Task: estimate the PET-OMAD-S (machine-learned potential) result for Hg4Se3S (space group P-43m).
Answer: HgS–HgSe mixing energy (F-43m endmembers as reference) 3.173 meV atom⁻¹